Simulation summary

## BrNNi2 [P-6m2, hexagonal]
r²SCAN results
electronic DOS in a window of about ±0.2 eV centered on the Fermi energy: 0.476 states/eV per atom
average Fermi velocity: 1.503 10⁵ m/s
electron spin polarization in an energy window around EF: -44.26 %
maximum spin magnetic moment on a single atom: 1.461 μB

## S2Se2SnTi, two-dimensional structure, on the lattice of HfSnS2Se2
PBE results
electronic DOS in a window of about ±0.2 eV centered on the Fermi energy: 0.217 states/eV per atom

## CdCuO2 [P3m1], +2.4% uniaxial strain along [0001], other dimensions held
PBEsol results
remark: doubtful
electronic DOS in a window of about ±0.2 eV centered on the Fermi energy: 0.636 states/eV per atom
maximum spin magnetic moment on a single atom: 0.481 μB
elastic strain energy: 4.256 meV atom⁻¹

## Cu2Sb-type AsFe2
r²SCAN results
electronic DOS in a window of about ±0.2 eV centered on the Fermi energy: 0.663 states/eV per atom
electron spin polarization in an energy window around EF: -34.34 %
maximum spin magnetic moment on a single atom: 2.836 μB
measured: ordered moment 1.28 μB (Cu2Sb type, for Fe, M(I) site)

## SeTeTi [P-6m2, hexagonal]
PBE results
electronic DOS in a window of about ±0.2 eV centered on the Fermi energy: 0.498 states/eV per atom

## PtRu2 [Immm, orthorhombic]
PBEsol results
electronic DOS in a window of about ±0.2 eV centered on the Fermi energy: 0.819 states/eV per atom
average Fermi velocity: 4.846 10⁵ m/s

## MoTi [R-3m, rhombohedral], at 3 GPa
PBEsol results
electronic DOS in a window of about ±0.2 eV centered on the Fermi energy: 1.246 states/eV per atom
average Fermi velocity: 4.302 10⁵ m/s

## Sb2Se3V3 [P-62m, hexagonal], +1.2% uniaxial strain along [0001]
LDA results
electronic DOS in a window of about ±0.2 eV centered on the Fermi energy: 0.810 states/eV per atom
electron spin polarization in an energy window around EF: 54.60 %
maximum spin magnetic moment on a single atom: 1.442 μB